Computed values

1. Cu2KNaSe2 [P-3m1]: WC (remark: doubtful: the gap is so narrow that the bands may be inverted) average electron effective mass 0.06 m₀
2. CaNO2Ta [I4/mcm]: mBEEF average electron effective mass 0.35 m₀
3. LiMgP [R-3m]: WC average electron effective mass 0.38 m₀
4. HfPtS3Te [P3m1]: v2-sregTM average electron effective mass 0.65 m₀
5. BaK2MgP2 [P-4m2]: mBJ average electron effective mass 0.29 m₀
6. GeHfO8Pb2 [Cmm2]: mBJ average electron effective mass 0.29 m₀
7. Li2BiSbS4 [P2/m]: r2SCAN+D3(BJ) (remark: doubtful) average electron effective mass 0.30 m₀
8. Ca4MgTe5 [Immm]: r²SCAN (remark: doubtful) average electron effective mass 0.37 m₀
9. Al3AsP2 [P-4m2]: GGA-PBEsol average electron effective mass 0.30 m₀
10. Cd3MgSe6Zn2 [P1]: r²SCAN average electron effective mass 0.13 m₀
11. Ca4ClHN2 [R-3m]: r2SCAN+D3(BJ)-ATM average electron effective mass 0.80 m₀
12. Cs3RbTlBr5 [P1]: r²SCAN (remark: doubtful) average electron effective mass 0.75 m₀
13. F3K3MoO3 [R3]: LDA average electron effective mass 2.77 m₀
14. AgGaSTe [Cc]: r²SCAN average electron effective mass 0.12 m₀
15. Al2CaSe2Te2 [Pnc2]: LDA average electron effective mass 0.42 m₀
16. CaO6Sr2W [C2/m]: r2SCAN+rVV10 average electron effective mass 0.99 m₀
17. Be2STe3Zn2 [Pmm2]: mBJ average electron effective mass 0.42 m₀
18. Ba4PSb3Zn2 [Cm]: GGA-PBEsol average electron effective mass 0.49 m₀
19. GeHfIrLi [F-43m]: HLE17 average electron effective mass 0.35 m₀
20. Cd2GeN4Si [I-4]: vdW-DF3-opt1 average electron effective mass 0.20 m₀
21. CdMg6S7 [R3m]: GGA-PBEsol average electron effective mass 0.26 m₀
22. GeInS3 [P-31m]: rVV10 average electron effective mass 0.22 m₀
23. I4InKRb2 [P2/m]: GGA-PBEsol (remark: doubtful) average electron effective mass 0.49 m₀
24. HfS6Zr2 [C2/m]: r2SCAN+D3(BJ) (remark: doubtful) average electron effective mass 0.67 m₀